Simulation summary

We ran r²SCAN on W2Zn9Ga3 in P-3m1 and found that its colour CIELAB (L*) is 70, its colour CIELAB (a*) is 1, its colour CIELAB (b*) is -6 and its colour CIELAB (C*) is 6.